AgAuIn₃PdY₃ (space group P3) by r²SCAN+D3(BJ)-ATM+SOC => density of states N(E) averaged over approximately EF ± 0.4 eV 0.422 states/eV per atom
Ti5Te4 (space group I4/m), Zn substituting for Ti (12-fold site), 1 in 15 by DFT-r2SCAN => density of states N(E) averaged over approximately EF ± 0.4 eV 0.770 states/eV per atom